Calculated properties

PtPdTe4 (P2_1/c) by r2SCAN+rVV10 → ρ 9.281 g/cm^3, nearest-neighbor distance averaged over all atoms 2.721 angstrom, unit-cell parameter a 6.640 angstrom, b lattice parameter 6.623 angstrom, unit cell dimension c 6.608 angstrom, conventional-cell β 90.81 degrees
ZrNbAlC (P-3m1) by DFT-PBEsol → C33 263.0 GPa, C44 118.4 GPa, Poisson's ratio (Hill) 0.213, isotropic aggregate V_P 7.118 km s⁻¹, transverse elastic wave velocity in the polycrystal 4.297 km s⁻¹, Debye temperature derived from elastic moduli 565.8 K
Ba2Sr2Ti2Se5S3 (P1) by r2SCAN+SOC → mixing enthalpy with respect to P21/m BaSrTiS4 and P21/m BaSrTiSe4 -0.240 meV per atom
Y2PdZnO6 (R-3) by DFT (r2SCAN) → formation energy -2.38 eV atom⁻¹